When silicon carbide (space group #187) is calculated with PBE+D3(BJ) (remark: doubtful: it includes the strain energy of another functional's geometry), the ΔE relative to P3m1 is 1252 meV per atom.